DFT results

formula, case, theory, remark, ¹⁷O quadrupolar coupling constant C_Q [MHz]
"a-InGaZnO4 (low density, 5.24 g/cc)", "O atom (bonded to 2 In and 2 Zn; 2.69 Å from the defect) at interstitial H (charge -1; as H on metal; nearest metals Ga at 1.6 Å, Zn at 1.8 Å, Ga at 3.0 Å, Zn at 3.2 Å and Ga at 3.3 Å)", LAK on r2SCAN geometries, such values missed their lab check; a learned potential made the glass; usually not the lowest form at this charge, -2.36